Computed values

Compound; System; Method; Remark; Transition-state Bader charge summed over all atoms of the incoming gas [e]; sum of the Bader charges of the atoms from the gas phase (products adsorbed) [e]
clean amorphous Al2O3 surface; etch step CF3I(g) → CF3 (on 1 O) + I (on 1 Al), with the surface's O-Al and O-Al formed, and O-Al parted (CF3I breaking its C-I bond), 1.11 nm² cell; r2SCAN+rVV10; "one patch of a glass that a learned potential made; charges from the smooth valence density"; 0.01; -0.21